formula & symmetry & case & functional & remark & result \\
\hline
Al$_5$AsSb$_4$ & I$\bar{4}$ & neutral antisite aluminum on the antimony sublattice (Al$_\text{Sb}$), 40-atom simulation cell, with respect to the elemental phases & HSE06 hybrid DFT & doubtful: it includes the strain energy of another functional's geometry & energy of formation 3.07 eV \\
LaCoIn$_5$ & P4/mmm & zirconium on the lanthanum site (Zr$_\text{La}$), on 1 of 4 sublattice sites & r²SCAN+rVV10 & - & average DOS within approximately ±0.4 eV of the Fermi level 0.423 states/eV per atom \\
PbSnSSe & Pm & free-standing 2D crystal, 1L & rVV10 & - & cleavage energy E$_{cl}$ 0.60 J/m^2 \\
CdZnSi$_2$P$_4$ & I$\bar{4}$ & mercury on the zinc site (Hg$_\text{Zn}$), on 1 of 5 sublattice sites & DD-RSH-CAM & - & calculated maximum bandgap in the neighbourhood of the Fermi energy 2.074 eV; calculated energy gap between occupied and unoccupied states 2.074 eV \\
Sc$_3$FeC$_3$ & Cmcm & neutral scandium vacancy defect (Vac$_\text{Sc}$) (site 2 of 2), 28-atom simulation cell, with respect to the elemental phases & SevenNet-l3i5 (machine-learned potential) & - & energy of formation 5.22 eV \\
ScCoC2 & P4/nmm & (100) surface, 11.6 Å film & HISS & - & calculated VBM–CBM gap 0.00 eV \\
Hf$_5$AlSn$_2$ & C2/c & neutral hafnium vacancy defect (Vac$_\text{Hf}$) (6-fold site), 32-site supercell & r2SCAN meta-GGA & - & maximum displacement of a host atom from its unrelaxed position 0.223 Å \\
Ti$_2$ZnN(001) surface & Cmcm & d$_{slab}$ = 6.2 Å & DFT (PBEsol) & - & vacuum work function 3.89 eV \\
ZrTi$_2$Nb$_6$(001) surface & C2/m & d$_{slab}$ = 14.0 Å & HSE12s+SOC & - & calculated VBM–CBM gap 0.00 eV \\
Ca$_3$Mg$_4$La(110) surface & P4/mmm & d$_{slab}$ = 11.1 Å & r2SCAN meta-GGA & - & surface formation energy 0.67 J/m^2 \\
Pb$_4$Se$_3$Te(100) surface & Imm2 & d$_{slab}$ = 9.3 Å & HSE06 hybrid DFT & doubtful: it includes the strain energy of another functional's geometry & surface formation energy 0.19 J/m^2 \\
GeSiC$_2$(100) surface & Ama2 & d$_{slab}$ = 7.9 Å & r2SCAN meta-GGA & - & ionization potential (IP) 4.89 eV \\
ZrSHCl & R3m & free-standing 2D crystal, 1L & DFT-LDA & doubtful & ionization potential (IP) 6.86 eV \\
Sc$_3$Ir$_2$NiSn$_3$ & P$\bar{6}$2m & indium on the tin site (In$_\text{Sn}$), with 11.1% indium & HISS & - & average DOS within approximately ±0.4 eV of the Fermi level 0.248 states/eV per atom \\
Ta$_3$ZnC$_2$ & P6$_3$/mmc & titanium on the tantalum site (Ti$_\text{Ta}$) (6-fold site), on 1 of 24 sublattice sites & r²SCAN+SOC & - & substitution energy -0.94 eV \\
FePd$_6$Au$_5$(010) surface & Cmmm & d$_{slab}$ = 11.9 Å & DFT (PBEsol) & - & vacuum work function 5.27 eV \\